Calculated properties

1. HfV2Ni9 (P4/mmm): r²SCAN PDOS(EF) of hafnium 5d orbitals per eV per atom of Hf 0.17, PDOS(EF) of vanadium 3d orbitals per eV per atom of V 2.26, PDOS(EF) of nickel 3d orbitals per eV per atom of Ni 0.42
2. cubic NiInGa (F-43m): r²SCAN PDOS(EF) of nickel 3d orbitals per eV per atom of Ni 0.43, PDOS(EF) of indium 5s orbitals per eV per atom of In 0.049, PDOS(EF) of indium 5p orbitals per eV per atom of In 0.29, PDOS(EF) of gallium 4s orbitals per eV per atom of Ga 0.057, PDOS(EF) of gallium 4p orbitals per eV per atom of Ga 0.34
3. Sc2Co2Ga3 (C2/m): r²SCAN PDOS(EF) of scandium 3d orbitals per eV per atom of Sc 0.54, PDOS(EF) of cobalt 3d orbitals per eV per atom of Co 0.54, PDOS(EF) of gallium 4s orbitals per eV per atom of Ga 0.026, PDOS(EF) of gallium 4p orbitals per eV per atom of Ga 0.24
4. MnRuPdAl (F-43m): r²SCAN PDOS(EF) of manganese 3d orbitals per eV per atom of Mn 0.35, PDOS(EF) of ruthenium 4d orbitals per eV per atom of Ru 1.17, PDOS(EF) of palladium 4d orbitals per eV per atom of Pd 0.32, PDOS(EF) of aluminum 3p orbitals per eV per atom of Al 0.15
5. hexagonal Y₉Mg₄Ir (P6₃/mmc): r²SCAN PDOS(EF) of yttrium 4d orbitals per eV per atom of Y 0.82, PDOS(EF) of iridium 5d orbitals per eV per atom of Ir 0.14
6. Y2Ni9Al (Cmmm): r²SCAN PDOS(EF) of yttrium 4d orbitals per eV per atom of Y 0.33, PDOS(EF) of nickel 3d orbitals per eV per atom of Ni 0.73, PDOS(EF) of aluminum 3p orbitals per eV per atom of Al 0.28
7. tetragonal CaPdBN (P4/nmm): r²SCAN PDOS(EF) of calcium 3d orbitals per eV per atom of Ca 0.074, PDOS(EF) of palladium 4d orbitals per eV per atom of Pd 0.065, PDOS(EF) of boron 2p orbitals per eV per atom of B 0.071, PDOS(EF) of nitrogen 2p orbitals per eV per atom of N 0.046
8. tetragonal ordered BaZn₂Sn₀.₅Si₁.₅ (P4mm): r²SCAN PDOS(EF) of barium 5d orbitals per eV per atom of Ba 0.14, PDOS(EF) of zinc 3d orbitals per eV per atom of Zn 0.006, PDOS(EF) of tin 5s orbitals per eV per atom of Sn 0.011, PDOS(EF) of tin 5p orbitals per eV per atom of Sn 0.25, PDOS(EF) of silicon 3p orbitals per eV per atom of Si 0.18
9. tetragonal CrMn₃Pd₁₂ (P4/mmm): r²SCAN PDOS(EF) of chromium 3d orbitals per eV per atom of Cr 1.19, PDOS(EF) of manganese 3d orbitals per eV per atom of Mn 0.15, PDOS(EF) of palladium 4d orbitals per eV per atom of Pd 0.92
10. MgZrPt (Pnma): r²SCAN PDOS(EF) of zirconium 4d orbitals per eV per atom of Zr 0.86, PDOS(EF) of platinum 5d orbitals per eV per atom of Pt 0.16
11. tetragonal Sr₂BiF₂ (I4/mmm): r²SCAN PDOS(EF) of strontium 4d orbitals per eV per atom of Sr 0.067, PDOS(EF) of bismuth 6s orbitals per eV per atom of Bi 0.013, PDOS(EF) of bismuth 6p orbitals per eV per atom of Bi 0.52, PDOS(EF) of fluorine 2p orbitals per eV per atom of F 0.002
12. La6RuAu5 (Immm): r²SCAN PDOS(EF) of lanthanum 5d orbitals per eV per atom of La 0.92, PDOS(EF) of lanthanum 4f orbitals per eV per atom of La 0.12, PDOS(EF) of ruthenium 4d orbitals per eV per atom of Ru 0.49, PDOS(EF) of gold 5d orbitals per eV per atom of Au 0.10
13. Ni6SnSi (P4/mmm): r²SCAN PDOS(EF) of nickel 3d orbitals per eV per atom of Ni 0.61, PDOS(EF) of tin 5s orbitals per eV per atom of Sn 0.003, PDOS(EF) of tin 5p orbitals per eV per atom of Sn 0.068, PDOS(EF) of silicon 3p orbitals per eV per atom of Si 0.058
14. tetragonal La₂CuZn₄Si₃ (P-4m2): r²SCAN PDOS(EF) of lanthanum 5d orbitals per eV per atom of La 0.40, PDOS(EF) of lanthanum 4f orbitals per eV per atom of La 0.058, PDOS(EF) of copper 3d orbitals per eV per atom of Cu 0.054, PDOS(EF) of zinc 3d orbitals per eV per atom of Zn 0.008, PDOS(EF) of silicon 3p orbitals per eV per atom of Si 0.16
15. tetragonal LaNi₂Cu₉ (I4₁/amd): r²SCAN PDOS(EF) of lanthanum 5d orbitals per eV per atom of La 0.87, PDOS(EF) of lanthanum 4f orbitals per eV per atom of La 0.060, PDOS(EF) of nickel 3d orbitals per eV per atom of Ni 0.67, PDOS(EF) of copper 3d orbitals per eV per atom of Cu 0.13
16. tetragonal Sr₂PdAl₄Si₃ (P-4m2): r²SCAN PDOS(EF) of strontium 4d orbitals per eV per atom of Sr 0.27, PDOS(EF) of palladium 4d orbitals per eV per atom of Pd 0.11, PDOS(EF) of aluminum 3p orbitals per eV per atom of Al 0.17, PDOS(EF) of silicon 3p orbitals per eV per atom of Si 0.086